DFT results

* AlTi (R-3m): MACE-MPA-0 (machine-learned potential) heat of formation -0.22 eV atom⁻¹ [expt.: AlTi (P4/mmm): formation enthalpy -72.4 kJ/mol (from fcc Al and alpha-Ti)]
* NbMnCa2O6 (P21/c): DFT-r2SCAN largest on-site spin moment 3.700 μ_B